DFT results

| crystal | space group | case | expt. | method | remark | average electron effective mass [m_0] |
|---|---|---|---|---|---|---|
| C7H5Br2NO2 | P-1 | P = 1 GPa | - | HSE06+D3(BJ) | doubtful | 4.60 |
| ZnCdSr2O2Se2 | P3m1 | same cell size and shape as Sr2CdZnO2S2 | - | r2SCAN | - | 0.23 |
| C10H4Cl2N2S | P-1 | at 3 GPa | - | LDA | doubtful | 1.85 |
| CdH2 | Pbcn | - | - | WC | - | 0.24 |
| Ta2PbO2F8 | P-1 | - | - | rev-vdW-DF2 | doubtful | 3.45 |
| SnGeSc4S8 | R3m | - | - | PBEsol | - | 0.81 |
| KCN | R3m | - | - | PBEsol | - | 0.93 |
| RbIBr6 | R-3m | - | - | LAK | doubtful: it relaxed to a cell whose proportions differ from the given one's by over 8% | 0.26 |
| SnBeLi2Se4 | I-4 | P = 0.5 GPa | - | LDA | - | 0.27 |
| C2H10N2OSe3W | P2_1/c | same cell size and shape as C2H10N2OS3W | - | rSCAN | - | 2.68 |
| ZnLaPO | R-3m | - | - | r2SCAN | - | 0.29 |
| LiLa2O3H | Immm | - | - | HSE06 | - | 0.58 |
| CuLi4Br5 | R3m | ε = +2% along [11-20], all other strain components zero | - | r2SCAN | - | 0.38 |
| C6H18Cr2N12 | R-3 | P = 2 GPa | - | HSE06 | - | 2.51 |
| CoRhTiGe | R3m | (0001) biaxial strain, ε = +1.6% | - | PBEsol | doubtful | 3.81 |
| B3 BeSe | - | -3% (111) biaxial strain, out-of-plane dimension fixed | - | r2SCAN | - | 0.34 |
| ZnKRbS | F-43m | - | - | AM05+U | doubtful | 0.43 |
| wurtzite ZnTe | - | (11-20) biaxial strain, ε = +1.5% | unstrained ZnTe (F-43m): electron mass 0.116 m_e (magneto-optical) | HSE06 | - | 0.11 |
| GeSc2Te4 | I-4m2 | - | - | r2SCAN | - | 0.46 |
| Li3NaK8Sb4 | Imm2 | - | - | PBEsol | - | 0.14 |
| Hg3BeS4 | I-42m | - | - | LDA | - | 0.06 |
| TiHfCa3O7 | I4mm | - | - | LAK | - | 0.75 |
| PbCd3S4 | Pm | - | - | PBEsol | - | 0.27 |
| InSrPbSbO6 | F-43m | - | - | PBEsol | - | 0.24 |
| R-Nb2O5 | - | (100) biaxial strain, ε = -1.5% | Nb2O5 (α): electron mass 4 m_e (oxygen-deficient, n-type, Seebeck effect) | r2SCAN+rVV10 | - | 0.57 |
| Li6PO5Br | F-43m | (001) biaxial strain, ε = +1.5% | - | LDA | - | 0.55 |
| Ag3POS3 | Cm | - | - | mBEEF | - | 0.30 |
| C10H6Cl2N2S2 | P-1 | P = 2 GPa | - | PBEsol+D3(BJ) | - | 0.87 |
| α-AgSbS2 | C2/c | +2.4% (100) biaxial strain, out-of-plane dimension fixed | - | r2SCAN | - | 0.67 |
| InTlK2Sb2 | Cm | - | - | r2SCAN | doubtful: the gap is so narrow that the bands may be inverted | 0.17 |
| Sc4S2TeSeCl4 | Cm | - | - | r2SCAN+D3(BJ) | doubtful | 1.12 |
| Li2Ge2S3 | C2/m | - | - | PBEsol | - | 0.37 |